DFT results

OH-terminated a-HfO2 (6.7 OH/nm² before exposure) after taking up 1.7 HCl/nm², 1.20 nm² surface cell
functional: r2SCAN+rVV10
remark: a rebuilt layer, which a real surface needn't reach; one patch of a glass that a learned potential made
mean Bader charge before the modification (surface O bonded to 1 H of the added atoms): -1.33 e
mean Bader charge after the modification (surface O bonded to 1 H of the added atoms): -1.31 e
mean length of the intact back bonds to Hf before the modification (surface O bonded to 1 H of the added atoms): 2.158 Å
mean length of the intact back bonds to Hf after the modification (surface O bonded to 1 H of the added atoms): 2.300 Å

(Y, Mo) co-doped monoclinic HfO2 (P21/c) with 6.25% Y and 3.12% Mo on the cation sites, σ = 0, single SQS configuration, Hf29Y2MoO64
functional: LDA
mean static permittivity (at fixed strain): 18.3
lowest principal static permittivity (at fixed strain): 14.6
middle principal static permittivity (at fixed strain): 19.0
highest principal static permittivity (at fixed strain): 21.1

reaction Ru(Me-amd)2(CO)2* → Ru(Me-amd)(CO)2* + Me-amd* on Ru(0001), Me-amd: N,N'-dimethylacetamidinate
functional: harmonic transition-state theory on r2SCAN+rVV10//rev-vdW-DF2
remark: the same calculation in rev-vdW-DF2 missed its lab check on barriers; a ligand is bound by another atom than usual; DFT didn't follow the whole path
log10 of the backward rate constant in s⁻¹ (300 °C, per site at unit coverages): 4.0

a bilayer of SnSSe (S-Sn-Se from the bottom) in AbC CaB stacking, sites lettered from the bottom, anions in capitals
functional: rev-vdW-DF2
remark: not checked against measurements
electrostatic potential step (vacuum above minus below): 649.1 mV